Simulation summary

F4 Fr2 Pd1 (space group P4/mmm); r2SCAN shifted to the HSE06 gap; absorption threshold for vertical transitions at α = 1 μm⁻¹ 6.60 eV; theoretical onset–gap separation (E_onset − E_gap) 2.44 eV; absorption threshold for vertical transitions at α = 10 μm⁻¹ 6.78 eV; absorption coefficient at 589 nm from direct transitions 0.00 per μm; theoretical maximum power conversion efficiency of a 0.5 μm thick solar cell from direct absorption 0.0 %
Co1 Cr2 O6 Ti1 (space group R3); r2SCAN+U shifted to the HSE06 gap; absorption threshold for vertical transitions at α = 1 μm⁻¹ 3.67 eV; theoretical onset–gap separation (E_onset − E_gap) 0.10 eV; absorption threshold for vertical transitions at α = 10 μm⁻¹ 3.71 eV; absorption coefficient at 589 nm from direct transitions 0.00 per μm; theoretical maximum power conversion efficiency of a 0.5 μm thick solar cell from direct absorption 0.6 %
Li4NI (space group Pbcm); r2SCAN shifted to the HSE06 gap; absorption threshold for vertical transitions at α = 1 μm⁻¹ 3.18 eV; theoretical onset–gap separation (E_onset − E_gap) 0.38 eV; absorption threshold for vertical transitions at α = 10 μm⁻¹ 3.68 eV; absorption coefficient at 589 nm from direct transitions 0.00 per μm; theoretical maximum power conversion efficiency of a 0.5 μm thick solar cell from direct absorption 3.5 %
pentahydroborite (CaB2O(OH)6·2H2O); r2SCAN+rVV10 shifted to the HSE06 gap; absorption threshold for vertical transitions at α = 1 μm⁻¹ 7.75 eV; theoretical onset–gap separation (E_onset − E_gap) 0.48 eV; absorption threshold for vertical transitions at α = 10 μm⁻¹ 8.68 eV; absorption coefficient at 589 nm from direct transitions 0.00 per μm; theoretical maximum power conversion efficiency of a 0.5 μm thick solar cell from direct absorption 0.0 %